Compound & Space group & Method & Result \\
\hline
Cu4Ni15Ge & P4/mmm & DFT-r2SCAN & magnetic polarization J 0.41 T; spin polarization ratio at the Fermi level -54 % \\
CaMn2O4 & I41/a & r²SCAN+U & magnetic polarization J 1.09 T \\
FeIr2Pd & R-3m & DFT-r2SCAN & magnetic polarization J 0.65 T; spin polarization ratio at the Fermi level 20 % \\
Ir3NpCs2O12 & R-3m & DFT-r2SCAN & magnetic polarization J 0.012 T; spin polarization ratio at the Fermi level 25 % \\
calcium chromite spinel & - & r²SCAN+U & magnetic polarization J 0.85 T \\
C12H20CuN10O6 & P-1 & r²SCAN+rVV10 & magnetic polarization J 0.027 T \\
MgSc2La & P4mm & DFT-r2SCAN & magnetic polarization J 0.16 T; spin polarization ratio at the Fermi level -10 % \\
GaRhRuFe & F-43m & DFT-r2SCAN & magnetic polarization J 0.92 T; spin polarization ratio at the Fermi level 64 % \\
RuNiBa2O6 & R-3m & r²SCAN+U & magnetic polarization J 0.35 T; spin polarization ratio at the Fermi level 100 % \\
Ba2LaHfO6 & C2/m & DFT-r2SCAN & magnetic polarization J 0.070 T; spin polarization ratio at the Fermi level -100 % \\
Bi2FeZr3Sc3 & P-62m & DFT-r2SCAN & magnetic polarization J 0.066 T; spin polarization ratio at the Fermi level 36 % \\
BaMo6S8 & R-3 & DFT-r2SCAN & magnetic polarization J 0.074 T; spin polarization ratio at the Fermi level -6 % \\
UMn2Tl3Se6 & C2/m & r²SCAN+rVV10 & magnetic polarization J 0.41 T \\
CuMnS2 & P-4m2 & DFT-r2SCAN & magnetic polarization J 0.62 T; spin polarization ratio at the Fermi level 100 % \\
Pu2PaK3S6 & C2/m & r²SCAN+rVV10 & magnetic polarization J 0.44 T; spin polarization ratio at the Fermi level 100 % \\
V2MoAl & P42/mmc & DFT-r2SCAN & magnetic polarization J 0.18 T; spin polarization ratio at the Fermi level -39 % \\
IrNi9Mn2 & P4/mmm & DFT-r2SCAN & magnetic polarization J 1.30 T; spin polarization ratio at the Fermi level -46 % \\
Co3La2As4 & P-4m2 & DFT-r2SCAN & magnetic polarization J 0.062 T; spin polarization ratio at the Fermi level 5 % \\
NpAc6O12 & R-3 & r²SCAN+U & magnetic polarization J 0.034 T \\
RhCo2Mn3As3 & Amm2 & DFT-r2SCAN & magnetic polarization J 0.91 T; spin polarization ratio at the Fermi level -22 % \\
NpCa2RbBr8 & P2/m & r²SCAN+U & magnetic polarization J 0.11 T \\
RhCa2O4 & Pbam & DFT-r2SCAN & magnetic polarization J 0.14 T; spin polarization ratio at the Fermi level -100 % \\
V4CuO11 & Cm & DFT-r2SCAN & magnetic polarization J 0.063 T \\
C14H14Cl2CoN4 & P21 & r²SCAN+rVV10 & magnetic polarization J 0.097 T \\